Q: What does HSE06 give for CsCuZnTe$_2$ (cesium copper zinc telluride) (Cmme, orthorhombic)?
A: The calculated band gap E$_g$ is 2.4 eV.